Computed values

Crystal; Symmetry; Method; Result
BiInGeO5; C2/c; r²SCAN; "O 2p PDOS per atom integrated over occupied states 5.0; barycentre of the filled part of the O 2p band referenced to the valence band edge Ev -2.13 eV"
TlSr4Al2O9; I4/mmm; r²SCAN; "Tl 6s PDOS per atom integrated over occupied states 0.9; occupied Tl 6s band center relative to the Fermi level -5.05 eV; Tl 6p PDOS per atom integrated over occupied states 0.8; occupied Tl 6p band center relative to the Fermi level -2.40 eV; Al 3p PDOS per atom integrated over occupied states 0.7; occupied Al 3p band center relative to the Fermi level -3.60 eV"
SrAu2Zn2In; P-3m1; r²SCAN; "In 5p PDOS per atom integrated over occupied states 3.0; occupied In 5p band center relative to the Fermi level -3.47 eV"
ordered W0.75Mo0.25; Cmmm; r²SCAN; "W 5d PDOS per atom integrated over occupied states 4.9; occupied W 5d band center relative to the Fermi level -3.24 eV; Mo 4d PDOS per atom integrated over occupied states 5.2; occupied Mo 4d band center relative to the Fermi level -3.07 eV"
Ca2AgAu3Ga4; P-4m2; r²SCAN; "Ag 4d PDOS per atom integrated over occupied states 9.7; occupied Ag 4d band center relative to the Fermi level -5.34 eV; Au 5d PDOS per atom integrated over occupied states 9.6; occupied Au 5d band center relative to the Fermi level -5.26 eV; Ga 4s PDOS per atom integrated over occupied states 1.4; occupied Ga 4s band center relative to the Fermi level -6.50 eV"
Sr8IrGa2; C2/m; r²SCAN; "Ir 5d PDOS per atom integrated over occupied states 8.8; occupied Ir 5d band center relative to the Fermi level -1.63 eV; Ga 4s PDOS per atom integrated over occupied states 1.7; occupied Ga 4s band center relative to the Fermi level -5.54 eV; Ga 4p PDOS per atom integrated over occupied states 3.6; occupied Ga 4p band center relative to the Fermi level -0.85 eV"
BaPdPtAs2; I4/mmm; r²SCAN; "As 4s PDOS per atom integrated over occupied states 1.7; occupied As 4s band center relative to the Fermi level -11.23 eV; As 4p PDOS per atom integrated over occupied states 3.8; occupied As 4p band center relative to the Fermi level -3.61 eV"
TaV2W2Si10; I4/mmm; r²SCAN; "Si 3p PDOS per atom integrated over occupied states 2.7; occupied Si 3p band center relative to the Fermi level -4.44 eV"
CaAg5Al7; Imm2; r²SCAN; "Ag 4d PDOS per atom integrated over occupied states 9.7; occupied Ag 4d band center relative to the Fermi level -5.99 eV; Al 3p PDOS per atom integrated over occupied states 2.4; occupied Al 3p band center relative to the Fermi level -3.74 eV"
palladium sulfate; P4_2/m; r²SCAN; "Pd 4d PDOS per atom integrated over occupied states 8.6; barycentre of the filled part of the Pd 4d band referenced to the valence band edge Ev -1.43 eV; S 3p PDOS per atom integrated over occupied states 1.2; barycentre of the filled part of the S 3p band referenced to the valence band edge Ev -7.59 eV; O 2p PDOS per atom integrated over occupied states 4.8; barycentre of the filled part of the O 2p band referenced to the valence band edge Ev -4.44 eV"
C13H13ClN4O6; P-1; r²SCAN+rVV10; "N 2p PDOS per atom integrated over occupied states 3.2; barycentre of the filled part of the N 2p band referenced to the valence band edge Ev -5.14 eV; Cl 3p PDOS per atom integrated over occupied states 1.4; barycentre of the filled part of the Cl 3p band referenced to the valence band edge Ev -7.82 eV"
L12 Ni3Ge; -; r²SCAN; "Ni 3d PDOS per atom integrated over occupied states 8.9; occupied Ni 3d band center relative to the Fermi level -2.00 eV; Ge 4s PDOS per atom integrated over occupied states 1.5; occupied Ge 4s band center relative to the Fermi level -9.83 eV; Ge 4p PDOS per atom integrated over occupied states 3.0; occupied Ge 4p band center relative to the Fermi level -4.99 eV"
Li3NiIn2O6; C2/m; r²SCAN+U; "Ni 3d PDOS per atom integrated over occupied states 8.1; barycentre of the filled part of the Ni 3d band referenced to the valence band edge Ev -3.47 eV; In 5s PDOS per atom integrated over occupied states 0.5; barycentre of the filled part of the In 5s band referenced to the valence band edge Ev -5.32 eV; In 5p PDOS per atom integrated over occupied states 0.7; barycentre of the filled part of the In 5p band referenced to the valence band edge Ev -3.85 eV"
Y(CH3ON)2(HCO2)3; C2; r²SCAN; "C 2p PDOS per atom integrated over occupied states 2.0; barycentre of the filled part of the C 2p band referenced to the valence band edge Ev -5.59 eV; O 2p PDOS per atom integrated over occupied states 4.7; barycentre of the filled part of the O 2p band referenced to the valence band edge Ev -2.73 eV"
C18H10Br2N2O4; P21/c; r²SCAN+rVV10; "N 2p PDOS per atom integrated over occupied states 3.5; barycentre of the filled part of the N 2p band referenced to the valence band edge Ev -4.91 eV; Br 4p PDOS per atom integrated over occupied states 5.0; barycentre of the filled part of the Br 4p band referenced to the valence band edge Ev -2.55 eV"
Ru2AuAl3; Cmmm; r²SCAN; "Ru 4d PDOS per atom integrated over occupied states 7.7; occupied Ru 4d band center relative to the Fermi level -2.87 eV; Au 5d PDOS per atom integrated over occupied states 9.5; occupied Au 5d band center relative to the Fermi level -6.59 eV; Al 3p PDOS per atom integrated over occupied states 2.1; occupied Al 3p band center relative to the Fermi level -4.82 eV"
CsCr3O8; Pnma; r²SCAN+U; "Cs 5p PDOS per atom integrated over occupied states 6.0; barycentre of the filled part of the Cs 5p band referenced to the valence band edge Ev -6.32 eV; Cr 3d PDOS per atom integrated over occupied states 3.9; barycentre of the filled part of the Cr 3d band referenced to the valence band edge Ev -3.87 eV; O 2p PDOS per atom integrated over occupied states 4.7; barycentre of the filled part of the O 2p band referenced to the valence band edge Ev -3.01 eV"
La3CoSn; P-1; r²SCAN; "La 5d PDOS per atom integrated over occupied states 2.3; occupied La 5d band center relative to the Fermi level -1.60 eV; La 4f PDOS per atom integrated over occupied states 0.2; occupied La 4f band center relative to the Fermi level -1.33 eV; Co 3d PDOS per atom integrated over occupied states 7.9; occupied Co 3d band center relative to the Fermi level -1.77 eV"
TlPb2NpO8; Cmmm; r²SCAN; "Pb 6p PDOS per atom integrated over occupied states 0.9; occupied Pb 6p band center relative to the Fermi level -4.70 eV; Np 6d PDOS per atom integrated over occupied states 1.6; occupied Np 6d band center relative to the Fermi level -4.54 eV; Np 5f PDOS per atom integrated over occupied states 3.6; occupied Np 5f band center relative to the Fermi level -2.45 eV"
V6IrGe; Pm-3; r²SCAN; "Ge 4p PDOS per atom integrated over occupied states 3.2; occupied Ge 4p band center relative to the Fermi level -3.99 eV"
C6H6NBr; P2_1/m; r²SCAN+rVV10; "Br 4p PDOS per atom integrated over occupied states 5.1; barycentre of the filled part of the Br 4p band referenced to the valence band edge Ev -1.95 eV"
NaHg2; P6/mmm; r²SCAN; "Hg 5d PDOS per atom integrated over occupied states 10; occupied Hg 5d band center relative to the Fermi level -7.47 eV"
PaCl4; I41/amd; r²SCAN+rVV10; "Pa 6d PDOS per atom integrated over occupied states 2.1; Pa 5f PDOS per atom integrated over occupied states 1.7; barycentre of the filled part of the Pa 5f band referenced to the valence band edge Ev -1.52 eV; Cl 3p PDOS per atom integrated over occupied states 5.2; barycentre of the filled part of the Cl 3p band referenced to the valence band edge Ev -3.94 eV"
C11H13Cl2N3OPt; P-1; r²SCAN+rVV10; "C 2p PDOS per atom integrated over occupied states 2.7; barycentre of the filled part of the C 2p band referenced to the valence band edge Ev -5.31 eV; O 2p PDOS per atom integrated over occupied states 4.6; barycentre of the filled part of the O 2p band referenced to the valence band edge Ev -3.88 eV; Cl 3p PDOS per atom integrated over occupied states 5.5; barycentre of the filled part of the Cl 3p band referenced to the valence band edge Ev -2.22 eV"